According to r2SCAN, SnZn3Sc2 [Fmmm] has a first-neighbor distance r(Zn–Zn) of 2.44 Å, a distance between the nearest zinc and tin atoms of 2.64 Å, a distance between the nearest scandium and zinc atoms of 2.93 Å and a distance between the nearest scandium and tin atoms of 3.04 Å.
At the r2SCAN level, Y3PdIn3Si2 [P-62m] shows a plasma frequency ωp of 3.15 eV, a vF,rms of 4.59 ×10⁵ m/s, a ρλ of 24.1 ×10⁻¹⁶ Ω m², a minimum unscreened plasma frequency of 2.71 eV, a largest intraband plasma frequency of 3.35 eV and an electrical resistivity times electron mean free path (ρ·λ) for transport along the best axis of 21.8 ×10⁻¹⁶ Ω m².